DFT results

[r²SCAN (VASP)] cubic BAs (F-43m, cubic), substitutional P solute on the As site at a coherent (111) twin boundary, twinned by rotation, not reflection, net charge 0: net atomic charge of P from Bader analysis, site nearest the fault plane = -0.6 e, closest phosphorus–boron contact at the position nearest the plane of the fault = 1.992 Å, off-center displacement of P at the site closest to the fault plane = 0.00 Å, QTAIM charge of P at a site remote from the fault = -0.6 e, shortest nearest-neighbour distance d(P–B) at a site remote from the fault = 1.992 Å, off-center displacement of P far from the fault = 0.00 Å
[r2SCAN] ZnSe (F-43m), P on Se's site at the coherent twin boundary on (111), a rotation twin, charge -1: net atomic charge of P from Bader analysis, site nearest the fault plane = -0.90 e, nearest-neighbour distance of P at the site closest to the fault plane = 2.285 Å, QTAIM charge of P at a site remote from the fault = -0.90 e, nearest-neighbor distance of P far from the fault = 2.284 Å